First-principles data

[DFT-r2SCAN] Sn replacing Ga near the interface of an amorphous HfO2 layer on amorphous InGaZnO4, within a-InGaZnO4, 1.1 Å beyond interface 1, first shell of 5 O (remark: one site in one model; shallow levels aren't counted; a lower state of another sort isn't counted): Fermi-level-independent charge state in the band gap of amorphous InGaZnO4 = 1 e
[DFT-r2SCAN] V_O with 2 N substituted for 2 adjacent O near the amorphous SiO2/amorphous InGaZnO4 interface (model 2), a-InGaZnO4 side of interface 1, d = 3.2 Å (remark: one site in one model; shallow levels aren't counted; involves a charge at which two N have bonded as N2 or its anion; the defect moves or rebonds away from this site): Fermi-level-independent charge state in the band gap of amorphous InGaZnO4 = 6 e